DFT results

Mg4Nb2O9 (P-3c1) | r2SCAN+rVV10 | rigidity modulus: 82 GPa | Young's modulus: 210 GPa
Ca$_2$Hf$_7$O$_{16}$ (R-3, #148) | DFT-r2SCAN | rigidity modulus: 99 GPa | Young's modulus: 254 GPa
GeSiTe$_3$ (P2$_1$/c, #14) | r2SCAN+D4 | rigidity modulus: 10 GPa | Young's modulus: 24 GPa
InBi (F-43m) | r2SCAN+rVV10 | rigidity modulus: 17 GPa | Young's modulus: 44 GPa
ordered As$_2$Te$_{1.5}$S$_{1.5}$ (P2$_1$/m, #11) | r2SCAN+rVV10 | rigidity modulus: 9 GPa | Young's modulus: 25 GPa
Hg2SnS4 (I-42m) | r2SCAN+rVV10 | rigidity modulus: 12 GPa | Young's modulus: 32 GPa
Y4RuCd (F-43m) | DFT-r2SCAN | rigidity modulus: 26 GPa | Young's modulus: 68 GPa
Ca3Ga2Si2 (Immm) | DFT-r2SCAN | rigidity modulus: 42 GPa | Young's modulus: 100 GPa
La$_3$BiO$_6$ (P2$_1$/c, #14) | DFT-r2SCAN | rigidity modulus: 24 GPa | Young's modulus: 62 GPa
MgCdTeS (P3m1, #156) | r2SCAN+rVV10 | rigidity modulus: 16 GPa | Young's modulus: 42 GPa
CsAsF4 (P21) | DFT-r2SCAN | rigidity modulus: 6 GPa | Young's modulus: 16 GPa
PdBi (P2$_1$/c, #14) | DFT-PBEsol | rigidity modulus: 27 GPa | Young's modulus: 76 GPa